First-principles data

MnB₂ (#191), neutral manganese vacancy, in the manganese-rich limit, using a cell of 24 atoms by DFT (PBEsol) -> formation energy 1.54 eV
SnCo₂Mn (#123), neutral cobalt antisite on the manganese site, 32-atom supercell, referenced to the pure elements by DFT (PBEsol) -> formation energy 0.78 eV